[TASK] purple plague (AuAl2) (remark: not checked against measurements): ballistic conductance per unit area across the (001) plane = 0.718 ×10¹⁵ S/m², ballistic conductance per unit area across the (110) plane = 0.710 ×10¹⁵ S/m², ballistic conductance per unit area across the (111) plane = 0.748 ×10¹⁵ S/m², mean ballistic G/A, averaged over all planes = 0.727 ×10¹⁵ S/m²
[LAK] LaCuGe2 in Cmcm, r2SCAN structure, axes c < a < b: ballistic conductance per unit area across the (111) plane = 0.306 ×10¹⁵ S/m²
[DFT-PBEsol] rock salt TaC, r2SCAN structure: ballistic conductance per unit area across the (001) plane = 0.942 ×10¹⁵ S/m², ballistic conductance per unit area across the (110) plane = 1.07 ×10¹⁵ S/m², ballistic conductance per unit area across the (111) plane = 1.14 ×10¹⁵ S/m²
[DFT-HSE06] oP10-CrB4, r2SCAN structure, axes c < a < b: ballistic conductance per unit area across the (111) plane = 0.0872 ×10¹⁵ S/m²
[DFT-r2SCAN] HgPt2Se3 in P-3m1, r2SCAN structure: ballistic conductance per unit area across the (0001) plane = 0.0730 ×10¹⁵ S/m², ballistic conductance per unit area across the (10-10) plane = 0.0988 ×10¹⁵ S/m², ballistic conductance per unit area across the (11-20) plane = 0.0991 ×10¹⁵ S/m², ballistic conductance per unit area across the (10-11) plane = 0.0840 ×10¹⁵ S/m²
[r²SCAN + SOC] YSn2 in Cmcm, r2SCAN structure, axes c < a < b: ballistic conductance per unit area across the (111) plane = 0.475 ×10¹⁵ S/m²
[DFT-r2SCAN] BaGe in Cmcm, r2SCAN structure, axes c < a < b: ballistic conductance per unit area across the (111) plane = 0.123 ×10¹⁵ S/m²
[LAK] Y2BiO2 in I4/mmm, r2SCAN structure: ballistic conductance per unit area across the (001) plane = 0.0138 ×10¹⁵ S/m², ballistic conductance per unit area across the (100) plane = 0.318 ×10¹⁵ S/m², ballistic conductance per unit area across the (110) plane = 0.399 ×10¹⁵ S/m², ballistic conductance per unit area across the (101) plane = 0.306 ×10¹⁵ S/m², ballistic conductance per unit area across the (111) plane = 0.391 ×10¹⁵ S/m²
[DFT-PBEsol] Mg in I4/mmm (remark: not checked against measurements; the lattice has imaginary phonons at 295 K in one or more functionals): ballistic conductance per unit area across the (001) plane = 0.852 ×10¹⁵ S/m², ballistic conductance per unit area across the (100) plane = 0.886 ×10¹⁵ S/m², ballistic conductance per unit area across the (110) plane = 0.899 ×10¹⁵ S/m², ballistic conductance per unit area across the (101) plane = 0.889 ×10¹⁵ S/m², ballistic conductance per unit area across the (111) plane = 0.902 ×10¹⁵ S/m², mean ballistic G/A, averaged over all planes = 0.895 ×10¹⁵ S/m²
[DFT-PBEsol] NaCu4Sb2 in R-3m, r2SCAN structure: ballistic conductance per unit area across the (0001) plane = 0.0543 ×10¹⁵ S/m², ballistic conductance per unit area across the (10-10) plane = 0.481 ×10¹⁵ S/m², ballistic conductance per unit area across the (11-20) plane = 0.460 ×10¹⁵ S/m², ballistic conductance per unit area across the (10-11) plane = 0.476 ×10¹⁵ S/m²
[DFT-r2SCAN] Nb3Ga2 in P4/mbm, r2SCAN structure: ballistic conductance per unit area across the (001) plane = 0.567 ×10¹⁵ S/m², ballistic conductance per unit area across the (100) plane = 0.351 ×10¹⁵ S/m², ballistic conductance per unit area across the (110) plane = 0.334 ×10¹⁵ S/m², ballistic conductance per unit area across the (101) plane = 0.522 ×10¹⁵ S/m², ballistic conductance per unit area across the (111) plane = 0.489 ×10¹⁵ S/m²
[DFT-r2SCAN] NbIr in Pmma, r2SCAN structure, axes b < c < a: ballistic conductance per unit area across the (001) plane = 0.815 ×10¹⁵ S/m², ballistic conductance per unit area across the (100) plane = 0.695 ×10¹⁵ S/m², ballistic conductance per unit area across the (010) plane = 0.959 ×10¹⁵ S/m², ballistic conductance per unit area across the (110) plane = 0.968 ×10¹⁵ S/m², ballistic conductance per unit area across the (101) plane = 0.824 ×10¹⁵ S/m², ballistic conductance per unit area across the (011) plane = 0.997 ×10¹⁵ S/m²
[DFT-PBEsol] LaMg2Ni in Cmcm, r2SCAN structure, axes a < c < b: ballistic conductance per unit area across the (001) plane = 0.377 ×10¹⁵ S/m², ballistic conductance per unit area across the (100) plane = 0.504 ×10¹⁵ S/m², ballistic conductance per unit area across the (010) plane = 0.265 ×10¹⁵ S/m², ballistic conductance per unit area across the (110) plane = 0.477 ×10¹⁵ S/m², ballistic conductance per unit area across the (101) plane = 0.483 ×10¹⁵ S/m², ballistic conductance per unit area across the (011) plane = 0.345 ×10¹⁵ S/m²
[r²SCAN + SOC] YCoC2 in Amm2, r2SCAN structure, axes a < b < c: ballistic conductance per unit area across the (001) plane = 0.219 ×10¹⁵ S/m², ballistic conductance per unit area across the (100) plane = 0.312 ×10¹⁵ S/m², ballistic conductance per unit area across the (010) plane = 0.228 ×10¹⁵ S/m², ballistic conductance per unit area across the (110) plane = 0.287 ×10¹⁵ S/m², ballistic conductance per unit area across the (101) plane = 0.297 ×10¹⁵ S/m², ballistic conductance per unit area across the (011) plane = 0.253 ×10¹⁵ S/m²
[DFT-r2SCAN] ZrIrSi in Pnma, r2SCAN structure, axes b < a < c: ballistic conductance per unit area across the (001) plane = 0.434 ×10¹⁵ S/m², ballistic conductance per unit area across the (100) plane = 0.337 ×10¹⁵ S/m², ballistic conductance per unit area across the (010) plane = 0.431 ×10¹⁵ S/m², ballistic conductance per unit area across the (110) plane = 0.394 ×10¹⁵ S/m², ballistic conductance per unit area across the (101) plane = 0.407 ×10¹⁵ S/m², ballistic conductance per unit area across the (011) plane = 0.443 ×10¹⁵ S/m²
[DFT-r2SCAN] SrPd4B in Pnma, r2SCAN structure, axes b < a < c: ballistic conductance per unit area across the (001) plane = 0.225 ×10¹⁵ S/m², ballistic conductance per unit area across the (100) plane = 0.413 ×10¹⁵ S/m², ballistic conductance per unit area across the (010) plane = 0.284 ×10¹⁵ S/m², ballistic conductance per unit area across the (110) plane = 0.342 ×10¹⁵ S/m², ballistic conductance per unit area across the (101) plane = 0.378 ×10¹⁵ S/m², ballistic conductance per unit area across the (011) plane = 0.276 ×10¹⁵ S/m²